Crystal & Space group & System & Method & Remark & Result \\
\hline
CH$_3$C(CH$_2$)(CH$_3$)N(ads) → CH$_3$C(CH$_2$)CH$_3$(ads) + N(ads) on Al-terminated Al$_3$Ta(110) & - & - & rev-vdW-DF2 & - & d(C–N) at the transition state for the bond being cleaved 2.31 Å; rigid-slab imaginary frequency at the first-order saddle point, given as a positive number 170 cm^-1; q$_{Bader}$(ads) at the TS -2.23 e; ΔE$_{ZPE}$‡ for the forward reaction -0.05 eV \\
short-circuited Rh(111)/ZrO$_2$(111)/Rh(111) capacitor with the film in the ferroelectric Pca2_1 phase & - & single-domain film of 6 cation layers, sharp interfaces, fcc Rh electrodes strained to the film lattice, P relative to cubic fluorite & LDA on r²SCAN+rVV10 geometries & not checked against measurements & out-of-plane internal field E$_{int}$ in the film (positive if parallel to the polarization) 0.7 MV/cm \\
bare Cu(111) slab & - & reaction Ru(tmm)(CO)3 → Ru(tmm)(CO)2* + CO* (Ru(tmm)(CO)3 = tricarbonyl(trimethylenemethane)ruthenium) at a full inhibitor layer of methanethiol (bound by MeSH → CH3S* + ½ H2; 6.1 per nm²), less one molecule per cell,, A = 1.48 nm² per cell & optB88-vdW//r²SCAN+rVV10 & not checked against measurements; a spectator ligand has slipped on or left its metal; an unconfirmed saddle; the inhibitors move aside, over an unknown barrier; the top may be a constrained point on the way into the layer & ΔE$_{TS}$ (vs. separated reactants) 1.23 eV; activation barrier relative to the adsorbed state 2.16 eV; ΔE‡ shift of the TS level by the inhibitor (inhibited − uninhibited, best site on each) 1.27 eV \\
B impurity at the fcc Ir Σ9 (221)[1-10] symmetric tilt GB & - & interstitial solute, N/A = 4.51 nm⁻² & LAK + Landauer transport & the same calculation in r2SCAN missed its lab check on pure metals' clean boundaries; may not be converged & additional specific resistance due to the solute 0.030 fΩ m²; specific resistance (resistance × area) 0.704 fΩ m²; mean electron reflectivity 57.5 %; Landauer conductance divided by cross-sectional area 0.8171 ×10¹⁵ S/m² \\
chlorine at the coincidence-lattice interface of iridium (111) with the nitrogen-terminated (111) face of TiN & - & 1 solute per 1.02 nm², 16:13 surface unit cell match, twist angle 13.9°, TiN strain 0.8% and 0.8% & r²SCAN & this method missed its lab check; an idealized interface, with no sites tried inside the TiN & Rice-Wang change in work of separation per solute atom, solute on the TiN fracture surface (negative if embrittling) -2.42 eV; change in ideal work of separation per unit area on solute segregation, solute remaining on the TiN surface -0.38 J m⁻² \\
Si(nPr)Cl3 adsorbed on β-Si3N4(0001) with 6.0 F and 6.0 NH per nm² & - & molecular adsorbate, areal density 0.67 nm⁻² & r²SCAN+rVV10 & - & Q$_{Bader}$(adsorbate), net 0.03 e; vacuum level shift ΔE$_{vac}$ due to adsorption -0.03 eV \\
the gas-phase abstraction Ir(EtCp)(chd) + OH → Ir(cyclo[C(CHCH3)CHCHCHCH])(chd) + H2O & - & chd: 1,3-cyclohexadiene & ωB97X-D3(BJ) & - & entropy of reaction at 298 K and 1 bar 18.5 J/(mol K); change in zero-point energy on reaction -4.6 kJ mol⁻¹ \\
gas-phase reaction WF6 + SiH3OH → W(OSiH3)F5 + HF & - & second reactant: a molecular model of a lone silanol, in its smallest model; surface modeled: silica & CCSD(T)//ωB97X-D3(BJ) & not checked against measurements; its basis overbinds saddles with such heavy atoms, so the barrier is probably too low & enthalpy barrier at 298 K with respect to the free reactants on the singlet potential energy surface 50.7 kJ mol⁻¹ \\
gaseous WO2(NH2) & - & name: amidodioxotungsten & CCSD(T)//ωB97X-D3(BJ) & not checked against measurements & vertical ionization energy 9.12 eV; adiabatic ionization energy 8.58 eV; vertical electron affinity (VEA) 1.71 eV; adiabatic electron affinity (EA_a) 1.91 eV; vertical electron detachment energy of the anion 1.93 eV \\
the aqueous cleavage of the Ge-Si bond of GeH2(OH)-SiH3 (a cluster model of SiGe) by F⁻ & - & 3 further explicit waters, etchant at 1 mol/L, an alternative to the lowest path found, direct path with no adduct & r²SCAN-D4/SMD//B3LYP-D4 & this method missed its lab check; rough, as a constrained structure stands in for a saddle; ωB97M-V's barriers for Ge and SiGe are far above those from measured etch rates & Δ‡G at 25 °C (greatest increase from the reactants or any preceding local minimum) 135.2 kJ mol⁻¹ \\
wurtzite ZnO with Mg on 66.7% of the cation sites & - & stress-free, one quasi-random Mg32Zn16O48 cell, single domain & r²SCAN & not checked against measurements & piezoelectric tensor component e$_{33}$ 1.59 C m⁻²; piezoelectric tensor component e$_{31}$ -0.65 C m⁻²; piezoelectric tensor component e$_{15}$ -0.43 C m⁻²; piezoelectric modulus e$_{31}$,f of a laterally clamped film -1.60 C m⁻² \\
zinc blende Al0.83Sc0.17N with Lu on 12.5% of the cation sites & - & stress-free, one quasi-random Al34Sc8Lu6N48 cell & r²SCAN & not checked against measurements & energy relative to the wurtzite phase 101.1 meV per formula unit \\
Si(100)-(2×1), with one H on each dimer atom, carrying the product of Si-H* + RuCpEt(CO)2 → Si-RuEt(CO)2* + CpH & - & reaction RuEt(CO)2* + H2 → RuH(CO)2* + C2H6 (with further changes of bonds), 1.18 nm² cell & r²SCAN+rVV10 & not checked against measurements; other bonds change too & reaction energy with the products still adsorbed, referenced to the separated reactants -0.92 eV; reaction energy between isolated reactants and isolated products -0.68 eV; byproduct desorption energy, E$_{des}$ 0.24 eV \\
initially bare Ni(100), after adsorbing 12.5 H per nm² & - & 0.96 nm² cell & r²SCAN+rVV10 & - & average Bader charge, before surface modification, on surface Ni atoms that receive 3 added H -0.01 e; mean QTAIM (Bader) atomic charge of surface Ni in the modified surface, 3 added H attached 0.15 e; initial mean bond distance to back-bonded Ni neighbours, intact bonds, for surface Ni that takes up 3 added H 2.428 Å; mean bond distance from surface Ni carrying 3 added H to its back-bonded Ni neighbours, intact bonds, after modification 2.454 Å \\
substrate-free 1L 2H-WSe$_2$ with one Co adatom & - & - & HSE & such sites, shapes and spins missed their lab check & Co atom height h relative to the outer atomic plane of the sheet at charge 0 1.52 Å; Bader net charge on cobalt in charge state 0 0.32 e; M$_{tot}$ (spin only, q = -1) 2 μ_B; Co–Se bond length to the nearest neighbor (q = -1) 2.37 Å; Co atom height h relative to the outer atomic plane of the sheet at charge -1 1.39 Å; Bader net charge on cobalt in charge state -1 0.27 e \\
heavily indium-doped 3C-SiC (F-43m, doping concentration 1.8×10²¹ cm⁻³, 3.7% C-site substitution) & - & neutral dopants in a periodic supercell, undoped r2SCAN lattice parameters, without SOC & LAK on r²SCAN geometries & not checked against measurements & ΔE on doping, lowest split VBM level (majority spin) -0.261 eV; spectral weight carried by the lowest level split from the top of the valence band, for majority spin 79 %; energy shift on doping of the second-lowest component of the split valence band maximum in the majority-spin channel 2.061 eV; VBM spectral weight in the second lowest of its split levels (majority spin) 11 % \\
polar dissociation of an isolated BH$_3$(CO) molecule to BH$_2$(CO)⁺ and H⁻ by electron impact & - & - & PBE0-D3(BJ)//ωB97X-D3(BJ) & not checked against measurements & reaction threshold energy from thermochemistry at 0 K 11.45 eV \\
a-In–Ga–Zn–O with cation ratio In:Ga:Zn = 3:2:1 & - & In atom (neighbours O at 2.03, 2.08, 2.12, 2.33 and 2.36 Å; nearest metal In at 3.28 Å), quenched sample no. 1, free of defects & LAK ΔSCF on r²SCAN geometries & not checked against measurements; a learned potential made the glass & indium 3d core-level binding energy minus its mean value in the film without defects 0.29 eV \\
tetragonal P42/nmc phase of Hf$_{0.5}$Zr$_{0.5}$O$_2$ with La (3.12% of cation sites) and Y (3.12% of cation sites), charge-balanced by vacancies on 1.56% of the O sublattice & - & fully relaxed Hf$_{15}$Zr$_{15}$LaYO$_{63}$ supercell, one special quasi-random structure & GGA-PBEsol & not checked against measurements; the tetragonal cell is distorted, and is tetragonal only on average & pseudocubic short-axis length 5.099 Å; second-longest pseudocubic lattice parameter 5.100 Å; longest cell edge in the pseudocubic setting 5.176 Å \\
electron-induced heterolysis Pt(PF$_3$)$_3$ → Pt(PF$_3$)$_2$⁺ + PF$_3$⁻ in the gas phase & - & - & ωB97M-V//ωB97X-D3(BJ) & not checked against measurements & reaction threshold energy from thermochemistry at 0 K 10.11 eV \\
CH$_2$ adsorbed on the α-cristobalite SiO$_2$ (101) surface (4.9 single silanols nm⁻²) & - & molecular adsorbate, areal density 0.61 nm⁻² & rev-vdW-DF2//r²SCAN+rVV10 & the same calculation in r2SCAN+rVV10 missed its lab check; at best metastable, as a reacted form is lower in r2SCAN+rVV10 & E$_{slab}$+ads − E$_{slab}$ − E$_{ads}$,free -0.89 eV \\
wurtzite-structure AlN with 8.33% of its cation sites occupied by In & - & (0001) film, biaxial strain ε = +1%, one quasi-random cation arrangement in an Al$_{44}$In$_4$N$_{48}$ cell & GGA-PBEsol & not checked against measurements & lattice constant a 3.178 Å; unit-cell dimension along the c axis 5.016 Å \\
NbCl5 adsorbed on amorphous HfO2 with 6.7 OH per nm² & - & coverage 0.84 per nm², intact & r²SCAN+rVV10 & not checked against measurements; one small patch, and a learned potential made the glass; a bond of the surface opens & E$_{slab}$+ads − E$_{slab}$ − E$_{ads}$,free -2.38 eV \\
gaseous RuH(PF3)3 & - & name: hydridotris(trifluorophosphine)ruthenium & ωB97X-D3(BJ) & - & Ru–H separation 1.636 Å; shortest Ru–P bond length (central atom to ligand) 2.154 Å; max. central atom-ligand distance d(Ru-P) 2.235 Å; smallest H–Ru–P valence angle 81 degrees; largest H–Ru–P bond angle 177 degrees; smallest P–Ru–P bond angle 97 degrees \\
MeSH adsorbed on bare W(110) & - & coverage 0.88 per nm², intact & rev-vdW-DF2 & at best metastable, as a reacted form is lower in r2SCAN+rVV10 & shortest S(adsorbate)-W(surface) bond length 2.44 Å \\
bare (110) face of InP & - & reaction PH2C(CH3)3(g) → PHC(CH3)3* + H* (dissociative adsorption; PHC(CH3)3 goes to the In atom and H to the P atom) at two top atoms that surface each other across a trough (bare In and bare P), in-plane supercell area of 1.47 nm² & r²SCAN+rVV10 & this method missed its lab check on barriers & activation energy E$_a$ measured from the adsorbed state 0.67 eV; transition state energy E$_{TS}$ referenced to the non-interacting reactants -0.50 eV; reverse barrier 0.11 eV \\
gas-phase reaction HfI4 + SiCl(OSiH3)3 → HfClI3 + SiI(OSiH3)3 & - & second reactant: a molecular model of a chloride; surface modeled: silica & ωB97M-V//ωB97X-D3(BJ) & not checked against measurements & heat of reaction ΔH at 298 K 4.6 kJ mol⁻¹; free enthalpy of reaction Δ$_r$G at 100 °C and 1 bar 3.5 kJ mol⁻¹; free enthalpy of reaction Δ$_r$G at 200 °C and 1 bar 2.6 kJ mol⁻¹; free enthalpy of reaction Δ$_r$G at 300 °C and 1 bar 1.7 kJ mol⁻¹; free enthalpy of reaction Δ$_r$G at 400 °C and 1 bar 0.7 kJ mol⁻¹ \\
Ni monomer on the bare TiN(111) surface with Ti termination & - & before reaction with the surface & r²SCAN+rVV10 & this method missed its lab check; the program warned about an electronic state; the slab's magnetism may be an artefact & energy gain on adsorption of an isolated atom, E(slab) + E(free atom) − E(adatom/slab) 4.50 eV \\
a-In–Ga–Zn–O with cation ratio In:Ga:Zn = 5:1:6 & - & O atom (bonded to 2 In and 2 Zn at 2.01 to 2.12 Å), quenched sample no. 4, free of defects & LAK on r²SCAN geometries & such values missed their lab check; a learned potential made the glass; the sign means little, as η is near 1 & C_Q (e²qQ/h) of ¹⁷O -1.06 MHz \\
Al3Sc & Pm-3m & free-standing 3.03 nm thick (110) film, 21 atomic layers, both faces Al-terminated & RPBE on rescaled r²SCAN geometries & not checked against measurements & energy per atom relative to the bulk crystal at 0 K (excess atoms referenced to Al metal) 0.082 eV/atom; nominal-area surface energy γ (0 K, excess atoms at the chemical potential of bulk Al metal) 1.14 J m⁻² \\
baddeleyite (ZrO$_2$) & - & La-for-Zr substitution (La$_\text{Zr}$), charge +2, spin 3/2, about C1 symmetry, nucleus: O with 1 O at 2.10 Å and 4 Zr at 2.22 to 2.45 Å, 7.07 Å from the atom with the most spin & PBEsol on HSE06 geometries & a lower, rearranged state exists & ¹⁷O Fermi contact term -17.0 MHz; uniaxial hyperfine constant b of the oxygen-17 nucleus (A∥ = a + 2b) -20.4 MHz; e²qQ/h for ¹⁷O -5.79 MHz; Voronoi spin population of the atom 0.394 electrons \\
gaseous GeCl2(NEtMe) & - & name: dichloro(ethylmethylamido)germanium & r²SCAN-D4//ωB97X-D3(BJ) & not checked against measurements; the ion is at best metastable & adiabatic ionization energy 7.42 eV \\